Simulation summary

* K2Te5 (C2/m): DFT-HSE06 avg. NN distance at the K site (10 neighbors) 3.832 Å